First-principles data

HITeTi (#160) by r2SCAN+rVV10 shifted to the HSE06 gap => refractive index at long wavelengths 3.35, electronic permittivity 11.3, refractive index at 589 nm 4.63, birefringence at long wavelengths 0.408, birefringence at 589 nm 1.210, onset of direct absorption at 1 per μm 2.00 eV
rock-salt BaTe by r2SCAN+rVV10 shifted to the HSE06 gap => refractive index at long wavelengths 2.32, electronic permittivity 5.39, refractive index at 589 nm 2.53, onset of direct absorption at 1 per μm 2.71 eV, calculated onset above band gap 0.41 eV, onset of direct absorption at 10 per μm 2.89 eV; vs measured: refractive index = 2.52 (at 535 nm), electronic permittivity = 5.66 (rock-salt)
NaBa4Ru3O12 (P63mc) by r2SCAN shifted to the HSE06 gap => refractive index at long wavelengths 2.41, electronic permittivity 5.81, refractive index at 589 nm 2.75, birefringence at long wavelengths 0.090, birefringence at 589 nm 0.231, onset of direct absorption at 1 per μm 2.32 eV
CaMg₆O₈Zn (#123) by r2SCAN shifted to the HSE06 gap => refractive index at long wavelengths 1.76, electronic permittivity 3.11, refractive index at 589 nm 1.78, birefringence at long wavelengths 0.011, birefringence at 589 nm 0.012, Abbe number 53
AsLaTe (#62) by r2SCAN+rVV10 shifted to the HSE06 gap => refractive index at long wavelengths 3.97, electronic permittivity 15.8, refractive index at 589 nm 4.05, birefringence at long wavelengths 0.483, birefringence at 589 nm 0.606, onset of direct absorption at 1 per μm 0.50 eV
H₉Rb₂Re (#189) by r2SCAN shifted to the HSE06 gap => refractive index at long wavelengths 1.69, electronic permittivity 2.87, refractive index at 589 nm 1.72, birefringence at long wavelengths 0.006, birefringence at 589 nm 0.006, Abbe number 39
KMnO₄ (#62) by r2SCAN shifted to the HSE06 gap => refractive index at long wavelengths 2.06, electronic permittivity 4.23, refractive index at 589 nm 2.20, birefringence at long wavelengths 0.008, birefringence at 589 nm 0.010, Abbe number 8.5; vs measured: refractive index = 1.59 (orthorhombic, at 589 nm, 298 K, anisotropic crystal)
Br₅ClHfK₂ (#107) by r2SCAN+rVV10 shifted to the HSE06 gap => refractive index at long wavelengths 1.86, electronic permittivity 3.46, refractive index at 589 nm 1.91, birefringence at long wavelengths 0.017, birefringence at 589 nm 0.021, Abbe number 22